DFT results

compound & symmetry & method & formation energy [eV/atom] \\
\hline
CsNa3Th2F12 & P-3, #147 & DFT-r2SCAN & -3.84 \\
Sc3VH11 & P4/mmm, #123 & DFT-r2SCAN & -0.41 \\
UTa2NbC4 & R-3m, #166 & DFT-r2SCAN & -0.64 \\
YScCo2Ge4 & P21/m, #11 & DFT-r2SCAN & -0.53 \\